DFT results

Q: What does DFT-r2SCAN give for Ti_Sb in a sheet of Cu2Sb2S5 (1 out of 8)?
A: The mean distance between the dopant and its 3 nearest neighbours is 2.336 angstrom.

Q: What does DFT-HSE06 give for Ba2SeH2 (P-3m1)?
A: The lattice constant a is 4.586 angstrom, the unit-cell parameter c is 7.496 angstrom, the calculated density is 4.326 g cm⁻³, the mean distance to the closest neighbouring atom is 2.820 angstrom and the shortest interatomic distance d_min is 2.706 angstrom.